Calculated properties

[PBEsol on HSE06 bands + spin-orbit coupling] antifluorite Na2Te: electron mobility at 300 K (mean over directions) = 134.4 cm²/(V s), electron mobility at 300 K (along the stress) = 134.4 cm²/(V s), electron mobility at 300 K (across the stress, on average) = 134.4 cm²/(V s)
[PBEsol on HSE06 bands + spin-orbit coupling] CaMg2N2 [P-3m1]: electron mobility at 300 K (mean over directions) = 324.7 cm²/(V s), electron mobility at 300 K (in the basal plane) = 293.7 cm²/(V s), electron mobility at 300 K (along c) = 386.7 cm²/(V s), electron mobility at 300 K (in the strained plane, on average) = 293.7 cm²/(V s), electron mobility at 300 K (normal to the strained plane) = 386.7 cm²/(V s)
[PBEsol on HSE06 bands + spin-orbit coupling] ZnSiN2 [R-3m], under biaxial strain of -1.6% in the (0001) plane: electron mobility at 300 K (mean over directions) = 131.5 cm²/(V s), electron mobility at 300 K (in the strained plane, on average) = 121.6 cm²/(V s), electron mobility at 300 K (normal to the strained plane) = 151.3 cm²/(V s), hole mobility at 300 K (mean over directions) = 58.67 cm²/(V s), hole mobility at 300 K (in the strained plane, on average) = 42.25 cm²/(V s), hole mobility at 300 K (normal to the strained plane) = 91.52 cm²/(V s)
[PBEsol on HSE06 bands + spin-orbit coupling] wurtzite AlN [P63mc]: electron mobility at 300 K (mean over directions) = 801.4 cm²/(V s), electron mobility at 300 K (in the basal plane) = 924.5 cm²/(V s), electron mobility at 300 K (along c) = 555.1 cm²/(V s), hole mobility at 300 K (mean over directions) = 69.65 cm²/(V s), hole mobility at 300 K (in the basal plane) = 27.03 cm²/(V s), hole mobility at 300 K (along c) = 154.9 cm²/(V s) [expt.: electron mobility = 426 cm²/(V s), hole mobility = 14 cm²/(V s) (298 K), hole mobility = 14 cm²/(V s) (wurtzite, highest value), hole mobility = 14 cm²/(V s) (wurtzite, 300 K, intrinsic)]
[PBEsol on HSE06 bands + spin-orbit coupling] ScInN2 [P-4m2], +2% biaxial strain in the (001) plane: electron mobility at 300 K (mean over directions) = 643.6 cm²/(V s), electron mobility at 300 K (in the strained plane, on average) = 710.7 cm²/(V s), electron mobility at 300 K (normal to the strained plane) = 509.4 cm²/(V s), hole mobility at 300 K (mean over directions) = 35.22 cm²/(V s), hole mobility at 300 K (in the strained plane, on average) = 33.59 cm²/(V s), hole mobility at 300 K (normal to the strained plane) = 38.49 cm²/(V s)
[PBEsol on HSE06 bands + spin-orbit coupling] InGaAlN3 [P3m1], under biaxial strain of -2.4% in the (0001) plane: electron mobility at 300 K (mean over directions) = 920.4 cm²/(V s), electron mobility at 300 K (in the strained plane, on average) = 779.4 cm²/(V s), electron mobility at 300 K (normal to the strained plane) = 1202 cm²/(V s), hole mobility at 300 K (mean over directions) = 24.18 cm²/(V s), hole mobility at 300 K (in the strained plane, on average) = 35.38 cm²/(V s), hole mobility at 300 K (normal to the strained plane) = 1.801 cm²/(V s)
[PBEsol on HSE06 bands + spin-orbit coupling] Sc2GaN3 [I4/mmm]: electron mobility at 300 K (mean over directions) = 234.6 cm²/(V s), electron mobility at 300 K (in the basal plane) = 341.7 cm²/(V s), electron mobility at 300 K (along c) = 20.26 cm²/(V s), hole mobility at 300 K (mean over directions) = 165.6 cm²/(V s), hole mobility at 300 K (in the basal plane) = 200.3 cm²/(V s), hole mobility at 300 K (along c) = 96.01 cm²/(V s)
[PBEsol on HSE06 bands + spin-orbit coupling] NaYSe2 [R-3m]: electron mobility at 300 K (mean over directions) = 37.29 cm²/(V s), electron mobility at 300 K (in the basal plane) = 40.68 cm²/(V s), electron mobility at 300 K (along c) = 30.52 cm²/(V s), hole mobility at 300 K (mean over directions) = 32.02 cm²/(V s), hole mobility at 300 K (in the basal plane) = 42.95 cm²/(V s), hole mobility at 300 K (along c) = 10.17 cm²/(V s)